{"compound": "intermetallic Lu₃Au₃Bi₄", "space_group": "I-43d, no. 220", "system": "temperature: 300, bands: hse06, carriers: holes, doping: 19", "method": "strained cells' levels (r2SCAN, without spin-orbit coupling)", "valence-band deformation potential [eV]": 0.8}
{"compound": "AuGa", "space_group": "Pnma", "system": "(210) surface", "method": "DFT (PBEsol)", "workfunction [eV]": 4.67}
{"compound": "lanthanum yttrium tantalum oxide La₂YTa₃O₁₂", "space_group": "C2/c, no. 15", "method": "r2SCAN, of the electrons alone, at long wavelengths", "n": 2.075}
{"compound": "ordered Sr₀.₂₅Ca₀.₇₅SbS₂F", "space_group": "P1, no. 1", "method": "r2SCAN+rVV10", "ΔH_f [eV per atom]": -1.96}
{"compound": "Bi₂As₂O₅S(011)", "space_group": "P-1, no. 2", "method": "r2SCAN+D4", "surface energy [J m⁻²]": 0.39}
{"compound": "magnesium titanium nitride Mg₄TiN₄", "space_group": "P-1, no. 2", "method": "DFT (r2SCAN)", "compression modulus [GPa]": 132}
{"compound": "BiTiSbO₆", "space_group": "P312, no. 149", "method": "r2SCAN+rVV10", "G [GPa]": 67, "Young's modulus E [GPa]": 176}
{"compound": "Ag2Ge2Sb2Se5S", "space_group": "Pc", "method": "DFT (r2SCAN)", "compression modulus [GPa]": 27}
{"compound": "Cs3As9P2", "space_group": "Pbcn", "method": "r2SCAN+rVV10", "volume per atom [A^3/atom]": 34.2}
{"compound": "MgCdSn2P4", "space_group": "I-4", "method": "r2SCAN+rVV10", "G [GPa]": 30, "Young's modulus E [GPa]": 78}
{"compound": "terbium osmium boride TbOs₄B₄", "space_group": "P4₂/n, no. 86", "method": "r2SCAN+rVV10", "calculated density [g/cm3]": 14.24, "E_hull (compound itself excluded from the hull) [meV per atom]": 12, "N(E_F) [per eV per atom]": 0.75}
{"compound": "Ba₂NiTeO₆", "space_group": "Fm-3m, no. 225", "method": "r2SCAN+U", "G [GPa]": 77, "Young's modulus E [GPa]": 195}
{"compound": "rhodium tungsten oxide Rh₂WO₆", "space_group": "P4₂/mnm, no. 136", "method": "r2SCANh", "volume per atom [A^3/atom]": 10.7}
{"compound": "Li₂AlBTe₄", "space_group": "Pc, no. 7", "method": "B3LYP, of the electrons alone, at long wavelengths", "linear birefringence": 0.070, "n": 2.435}
{"compound": "ordered Ge₀.₅Si₀.₅O₂", "space_group": "Cmmm, no. 65", "system": "temperature: 300, grain: 20", "method": "Boltzmann equation in r2SCAN", "BTE-calculated mean phonon thermal conductivity κ_ph at 300 K using the r²SCAN functional [W m⁻¹ K⁻¹]": 53.98, "r2SCAN BTE phonon thermal conductivity κ_ph in the direction of poorest heat conduction at 300 K [W m⁻¹ K⁻¹]": 42.76, "ratio of κ_L in the most conductive direction to that in the least conductive at 300 K (Boltzmann transport, r²SCAN)": 1.64, "⟨Γ/ω⟩ (phonon BTE, r2SCAN, 300 K) [%]": 0.70, "off-diagonal fraction κ_OD/κ_L at 300 K (BTE, r2SCAN) [%]": 1.00, "average lattice thermal conductivity at 300 K for a grain size of 20 nm (r2SCAN) [W m⁻¹ K⁻¹]": 15.1}
{"compound": "potassium copper selenide K₃Cu₅Se₅", "space_group": "Cmcm, no. 63", "method": "r2SCAN+rVV10", "compression modulus [GPa]": 35}